Calculated properties

crystal & system & theory & remark & result \\
\hline
pristine (0001) facet of α-phase Al$_{2}$O$_{3}$ & O atom (bonded to C, and to Al of the surface; O-C 1.17 Å, O-surface Al 2.05 Å; one of 2 alike) of intact adsorbed dicobalt hexacarbonyl tert-butylacetylene, adsorption density 0.73 nm⁻² & PBEsol ΔSCF on r2SCAN+rVV10 geometries & its lab check passed, but had no case like this; a bond of the surface opens; less sure, as electrons probably drifted into a level that the hole pulls down & binding energy E$_{b}$ of the oxygen 1s level with respect to the vacuum level of the surface without adsorbates (calibrated to one measured line) 539.72 eV; oxygen 1s core-electron binding energy shift (ΔCEBE) from the same level in the substrate 4.26 eV \\
Ir(111), with a quarter layer of O in fcc hollows (2×2) & O atom (bonded to C, and to Ir of the surface) of intact adsorbed EtCOOH, coverage 0.98 per nm² & r2SCAN ΔSCF on r2SCAN+rVV10 geometries & its lab check passed, but had no case like this; at best metastable, as a reacted form is lower & BE(O 1s) relative to the Fermi edge with single-line experimental calibration 532.02 eV \\